Computed values

NiAl [Pm-3m], randomly placed Ga atoms on Al sites, 25.0 per 100 lattice sites, or 50% of the Al sites, atoms at rest, averaged over directions by r2SCAN + Kubo-Greenwood on PBEsol geometries (remark: may be somewhat high, as the method gives the perfect crystal a resistivity too) -> residual resistivity 1.8 μΩ cm, residual resistivity per defect concentration 0.072 μΩ cm per % of sites
Al [Fm-3m], randomly distributed Hf_Al substitutional defects, 12.0 per 100 lattice sites, atoms at rest, averaged over directions by PBEsol + Kubo-Greenwood -> residual resistivity 60.4 μΩ cm, residual resistivity per defect concentration 5.0 μΩ cm per % of sites
RuSi [Pm-3m], random substitution of ruthenium by fluorine, mean over directions with stationary atoms, defect-to-lattice-site ratio 6.1:100, or 12% of the ruthenium positions by PBEsol + Kubo-Greenwood (remark: many defects may have changed form on relaxing) -> residual resistivity 85.4 μΩ cm, residual resistivity per defect concentration 14 μΩ cm per % of sites
Rh [Fm-3m], randomly placed Ru atoms on Rh sites, 5.8 per 100 lattice sites, atoms at rest, averaged over directions by PBEsol + Kubo-Greenwood (remark: the extrapolation to zero broadening is over 20% unsure) -> residual resistivity 2.8 μΩ cm, residual resistivity per defect concentration 0.49 μΩ cm per % of sites
Ir [Fm-3m], randomly distributed Sn_Ir substitutional defects, 12.0 per 100 lattice sites, atoms at rest, averaged over directions by r2SCAN + Kubo-Greenwood on PBEsol geometries -> residual resistivity 59.3 μΩ cm, residual resistivity per defect concentration 4.9 μΩ cm per % of sites
RuAl intermetallic [Pm-3m], randomly distributed Sn_Al substitutional defects, 25.0 per 100 lattice sites, or 50% of the Al sites, atoms at rest, averaged over directions by PBEsol + Kubo-Greenwood (remark: the extrapolation to zero broadening is over 20% unsure) -> residual resistivity 4.8 μΩ cm, residual resistivity per defect concentration 0.19 μΩ cm per % of sites